Simulation summary

| formula | case | functional | remark | result |
|---|---|---|---|---|
| a-In–Ga–Zn–O with cation ratio In:Ga:Zn = 2:2:1 | O atom (neighbours Ga at 1.92 Å (which has 5 O), Zn at 2.03 Å (5 O), In at 2.14 Å (6 O), In at 2.28 Å (6 O)), defect-free, quenched sample 1, 1 eV broadening, energy scale calibrated to ZnO's measured peak | r²SCAN with a full core hole | such values missed their lab check; a learned potential made the glass | onset of the O K-edge absorption (where the cross-section reaches 0.25 Mb) 531.28 eV; centroid of the O K-edge absorption (over 528 to 548 eV) 539.07 eV; peak energy of the O K-edge absorption (1st of 3 peaks) 534.2 eV; peak energy of the O K-edge absorption (2nd of 3 peaks) 539.1 eV; peak energy of the O K-edge absorption (3rd of 3 peaks) 541.7 eV |
| amorphous phase of InGaZnO<sub>4</sub> (3 K/ps quench) | O atom (neighbours In at 2.05 Å (which has 6 O), In at 2.06 Å (6 O), In at 2.34 Å (6 O)), defect-free, quenched sample 4, 1 eV broadening, energy scale calibrated to ZnO's measured peak | r²SCAN with half a core hole | such values missed their lab check; a learned potential made the glass | onset of the O K-edge absorption (where the cross-section reaches 0.25 Mb) 531.14 eV; centroid of the O K-edge absorption (over 528 to 548 eV) 538.18 eV; peak energy of the O K-edge absorption (1st of 2 peaks) 532.9 eV; peak energy of the O K-edge absorption (2nd of 2 peaks) 537.1 eV |
| a-In–Ga–Zn–O with cation ratio In:Ga:Zn = 1:1:2 | O atom (neighbours Ga at 1.86 Å (which has 4 O), Zn at 1.91 Å (4 O), In at 2.13 Å (3 O); 3.41 Å from the defect) at an O vacancy (charge 0; the missing O was bonded to 1 In, 1 Ga and 2 Zn; nearest metals In at 1.5 Å, Zn at 2.2 Å, Zn at 2.3 Å, Ga at 2.7 Å and Zn at 3.5 Å), 1 eV broadening, energy scale calibrated to ZnO's measured peak | r²SCAN with a full core hole | such values missed their lab check; a learned potential made the glass | onset of the O K-edge absorption (where the cross-section reaches 0.25 Mb) 532.09 eV; centroid of the O K-edge absorption (over 528 to 548 eV) 538.50 eV; peak energy of the O K-edge absorption (1st of 4 peaks) 534.7 eV; peak energy of the O K-edge absorption (2nd of 4 peaks) 537.1 eV; peak energy of the O K-edge absorption (3rd of 4 peaks) 542.4 eV; peak energy of the O K-edge absorption (4th of 4 peaks) 546.0 eV |
| a-In–Ga–Zn–O with cation ratio In:Ga:Zn = 1:2:1 | O atom (of a hydroxyl; neighbours Zn at 1.99 Å (which has 4 O), Zn at 2.03 Å (4 O), Zn at 2.09 Å (4 O); H at 0.967 Å; 0.97 Å from the defect) at interstitial H (charge +1; as a hydroxyl; nearest metals Zn at 2.5 Å, Zn at 2.5 Å, Zn at 2.5 Å, Ga at 3.2 Å and Ga at 3.2 Å), 1 eV broadening, energy scale calibrated to ZnO's measured peak | LAK with a full core hole on r²SCAN geometries | such values missed their lab check; a learned potential made the glass | onset of the O K-edge absorption (where the cross-section reaches 0.25 Mb) 533.36 eV; centroid of the O K-edge absorption (over 528 to 548 eV) 539.32 eV; peak energy of the O K-edge absorption (1st of 2 peaks) 536.5 eV; peak energy of the O K-edge absorption (2nd of 2 peaks) 544.1 eV |
| a-In–Ga–Zn–O with cation ratio In:Ga:Zn = 2:1:2 | O atom (neighbours Zn at 1.89 Å (which has 4 O), Zn at 2.00 Å (4 O), In at 2.06 Å (6 O), Zn at 2.22 Å (5 O)), defect-free, quenched sample 4, rearranged to a lower form, 1 eV broadening, energy scale calibrated to ZnO's measured peak | r²SCAN with a full core hole | such values missed their lab check; a learned potential made the glass | onset of the O K-edge absorption (where the cross-section reaches 0.25 Mb) 531.84 eV; centroid of the O K-edge absorption (over 528 to 548 eV) 538.45 eV; peak energy of the O K-edge absorption (1st of 2 peaks) 534.4 eV; peak energy of the O K-edge absorption (2nd of 2 peaks) 540.3 eV |
| a-In–Ga–Zn–O with cation ratio In:Ga:Zn = 3:1:2 | O atom (neighbours Ga at 1.90 Å (which has 4 O), Zn at 1.96 Å (3 O), Zn at 2.08 Å (4 O), In at 2.26 Å (5 O); 2.98 Å from the defect) at an O vacancy (charge +2; the missing O was bonded to 1 In and 2 Zn; nearest metals Zn at 2.2 Å, In at 2.6 Å, Zn at 2.9 Å, Zn at 3.2 Å and In at 3.2 Å), 1 eV broadening, energy scale calibrated to ZnO's measured peak | r²SCAN with a full core hole | such values missed their lab check; a learned potential made the glass | onset of the O K-edge absorption (where the cross-section reaches 0.25 Mb) 532.55 eV; centroid of the O K-edge absorption (over 528 to 548 eV) 538.25 eV; peak energy of the O K-edge absorption (1st of 2 peaks) 534.0 eV; peak energy of the O K-edge absorption (2nd of 2 peaks) 537.1 eV |
| amorphous In-Ga-Zn oxide (In:Ga:Zn = 4:1:1) | O atom (of a hydroxyl; neighbours In at 2.12 Å (which has 6 O), In at 2.12 Å (5 O), In at 2.38 Å (6 O); H at 0.978 Å; 0.98 Å from the defect) at interstitial H (charge +1; as a hydroxyl; nearest metals In at 2.3 Å, In at 2.6 Å, Zn at 2.6 Å, In at 2.6 Å and In at 2.8 Å), 1 eV broadening, energy scale calibrated to ZnO's measured peak | LAK with a full core hole on r²SCAN geometries | such values missed their lab check; a learned potential made the glass | onset of the O K-edge absorption (where the cross-section reaches 0.25 Mb) 533.36 eV; centroid of the O K-edge absorption (over 528 to 548 eV) 539.45 eV; peak energy of the O K-edge absorption (1st of 2 peaks) 535.5 eV; peak energy of the O K-edge absorption (2nd of 2 peaks) 539.8 eV |
| amorphous In-Ga-Zn oxide (In:Ga:Zn = 5:1:3) | O atom (neighbours In at 2.11 Å (which has 6 O), In at 2.12 Å (6 O), In at 2.21 Å (6 O)), defect-free, quenched sample 1, 1 eV broadening, energy scale calibrated to ZnO's measured peak | r²SCAN with a full core hole | such values missed their lab check; a learned potential made the glass | onset of the O K-edge absorption (where the cross-section reaches 0.25 Mb) 531.06 eV; centroid of the O K-edge absorption (over 528 to 548 eV) 538.55 eV; peak energy of the O K-edge absorption (1st of 4 peaks) 532.7 eV; peak energy of the O K-edge absorption (2nd of 4 peaks) 539.5 eV; peak energy of the O K-edge absorption (3rd of 4 peaks) 544.3 eV; peak energy of the O K-edge absorption (4th of 4 peaks) 547.4 eV |
| a-In–Ga–Zn–O with cation ratio In:Ga:Zn = 1:3:6 | hydroxyl's O at interstitial H (charge +1) | r²SCAN with half a core hole | such values missed their lab check; a learned potential made the glass; some sites aren't minima in HSE06; some sites include a lasting rearrangement of the glass | onset of the O K-edge absorption (where the cross-section reaches 0.25 Mb, with 1 eV broadening, calibrated to ZnO's measured peak, mean over the 3 sites where it's bonded to 3 Zn) 533.79 eV; centroid of the O K-edge absorption (over 528 to 548 eV, with 1 eV broadening, calibrated to ZnO's measured peak, mean over 15 sites) 540.21 eV; centroid of the O K-edge absorption (over 528 to 548 eV, with 1 eV broadening, calibrated to ZnO's measured peak, lowest of 15 sites) 539.72 eV; centroid of the O K-edge absorption (over 528 to 548 eV, with 1 eV broadening, calibrated to ZnO's measured peak, highest of 15 sites) 540.66 eV; scatter (1σ) of the centroid of the O K-edge absorption (over 15 sites) 0.28 eV; centroid of the O K-edge absorption (over 528 to 548 eV, with 1 eV broadening, calibrated to ZnO's measured peak, mean over the 3 sites where it's bonded to 1 Ga and 1 Zn) 540.39 eV |
| amorphous In-Ga-Zn oxide (In:Ga:Zn = 4:2:3) | O atom (neighbours Ga at 1.84 Å (which has 4 O), In at 2.10 Å (5 O), In at 2.13 Å (5 O)), defect-free, quenched sample 2, 1 eV broadening, energy scale calibrated to ZnO's measured peak | r²SCAN with a full core hole | such values missed their lab check; a learned potential made the glass | onset of the O K-edge absorption (where the cross-section reaches 0.25 Mb) 531.44 eV; centroid of the O K-edge absorption (over 528 to 548 eV) 538.64 eV; peak energy of the O K-edge absorption (1st of 2 peaks) 534.1 eV; peak energy of the O K-edge absorption (2nd of 2 peaks) 539.9 eV |
| a-In–Ga–Zn–O with cation ratio In:Ga:Zn = 5:1:6 | O atom (neighbours Zn at 1.97 Å (which has 4 O), Zn at 2.02 Å (4 O), In at 2.11 Å (5 O), Zn at 2.12 Å (5 O)), defect-free, quenched sample 1, 1 eV broadening, energy scale calibrated to ZnO's measured peak | LAK with a full core hole on r²SCAN geometries | such values missed their lab check; a learned potential made the glass | onset of the O K-edge absorption (where the cross-section reaches 0.25 Mb) 531.50 eV; centroid of the O K-edge absorption (over 528 to 548 eV) 538.45 eV; peak energy of the O K-edge absorption (1st of 3 peaks) 533.6 eV; peak energy of the O K-edge absorption (2nd of 3 peaks) 537.6 eV; peak energy of the O K-edge absorption (3rd of 3 peaks) 540.8 eV |
| amorphous In-Ga oxide (In:Ga = 1:1) | mean spectrum of 8 random O atoms, defect-free, quenched sample 4, 1 eV broadening, energy scale calibrated to ZnO's measured peak | r²SCAN with a full core hole | such values missed their lab check; a learned potential made the glass | onset of the O K-edge absorption (where the cross-section reaches 0.25 Mb) 531.98 eV; centroid of the O K-edge absorption (over 528 to 548 eV) 538.51 eV; peak energy of the O K-edge absorption (1st of 2 peaks) 533.9 eV; peak energy of the O K-edge absorption (2nd of 2 peaks) 537.7 eV |